Computed values

formula  symmetry  system  method  remark  result  experimental value
O-Zr glass (33.3 at.% Zr, balance O)  -  Zr-site Co (Co_{Zr}), site-averaged  DFT-r2SCAN  the same calculation in HSE06 failed its lab check; a learned potential made the glass  transition level above valence band (-1/-2) 1.88 eV; transition level above valence band (-2/-3) 3.83 eV  -
open-framework elemental silicon (Si24)  -  B at a substitutional site (B_{Si}), site (0, 0.03, 0.09), multiplicity 8, Wyckoff letter f  r2SCAN with HSE06 band edges  -  transition level above valence band (0/-1) 0.03 eV; transition level below conduction band (0/-1) 1.00 eV  Si (Fd-3m): defect level above the valence band = 0.045 eV (for B, acceptor, -/0), defect level above the valence band = 0.045 eV (for B, shallow acceptor)
herzenbergite (tin(II) sulfide)  -  interstitial Sn (Sn_{i})  DFT-HSE06  -  transition level above valence band (+4/+3) 0.16 eV; transition level below conduction band (+4/+3) 1.02 eV; transition level above valence band (+3/+2) 0.17 eV; transition level below conduction band (+3/+2) 1.01 eV; transition level above valence band (+2/0) 0.77 eV; transition level below conduction band (+2/0) 0.41 eV  -
alpha-ZnP2O6  C2/c  S on O's site, site 8f at 0.12 0.07 0.66  r2SCAN with HSE06 band edges  further charges may be stable  transition level above valence band (+3/+2) 0.05 eV  -
indium(III) phosphide  -  interstitial P (P_{i})  DFT-HSE06  -  transition level above valence band (0/-1) 1.34 eV; transition level below conduction band (0/-1) 0.07 eV  -
chalcopyrite CdSiSb2  -  Sb-site O (O_{Sb})  DFT-HSE06  -  transition level above valence band (+1/-1) 0.44 eV; transition level below conduction band (+1/-1) 0.50 eV  -
ZnSnSbAs  Cc  O on Sb's site  DFT-HSE06  -  transition level above valence band (+1/-1) 0.25 eV; transition level below conduction band (+1/-1) 0.26 eV  -
Ba2CaAl2As4  C2/m  Al-site Cr (Cr_{Al})  DFT-HSE06  -  transition level above valence band (0/-1) 0.31 eV; transition level below conduction band (0/-1) 0.53 eV  -
germanium  -  Y at a substitutional site (Y_{Ge})  DFT-HSE06  further charges may be stable  transition level above valence band (+1/-1) 0.03 eV; transition level below conduction band (+1/-1) 0.73 eV  -
β-silver bismuth diselenide  -  Se-site vacancy (V_{Se})  DD-RSH-CAM  further charges may be stable  transition level above valence band (+2/0) 0.43 eV; transition level below conduction band (+2/0) 0.25 eV  -
Ba5SrO6  C2/m  interstitial Sr (Sr_{i})  r2SCAN with HSE06 band edges  further charges may be stable  transition level above valence band (+2/+1) 3.47 eV  -
ZnBe3Te4  P-43m  interstitial Be (Be_{i})  DFT-HSE06  further charges may be stable  transition level above valence band (+2/+1) 1.02 eV; transition level below conduction band (+2/+1) 1.69 eV; transition level above valence band (+1/0) 1.46 eV; transition level below conduction band (+1/0) 1.25 eV  -